Simulation summary

| compound | system | functional | remark | lasting energy change (of the relaxed slab and whatever left it, at rest, over the untouched slab and the free projectile) [eV] |
|---|---|---|---|---|
| unpassivated a-Al2O3 | one impact of a neutral 15 eV Ar atom, incident along the normal, aimed at a point 0.1 Å from the highest atom, which is O, on a line that passes 0.10 Å from O at the top and 1.49 Å from Al 0.5 Å below the top, slab at 0 K | r²SCAN | not checked against measurements; one trajectory, not a mean; a learned potential made the glass | 1.88 |